With optB88-vdW, we obtain for a neutral Se-site vacancy (next to 1 Sn and 2 Ti) in a sheet of TiSn2Pt2Se10 (supercell of 30 atoms) a workfunction of 4.98 eV.